With SevenNet-0+D3(BJ) (machine-learned potential), we obtain for Be2HgCd2Se5 (space group R3m, rhombohedral) (remark: without LO-TO splitting) a highest zone-center phonon frequency of 492 cm-1.